formula  space group  system  method  shortest B–Si separation, defect charge -1 [angstrom]  off-center distance of the B dopant, charge state -1 [angstrom]
tetragonal ordered Ge0.25Si0.75  P-4m2  boron substituting for silicon (B_Si), ordered alloy, 1c site with 4 Si nearest neighbors at an average distance of 2.36 Å  HSE06  2.08  0.00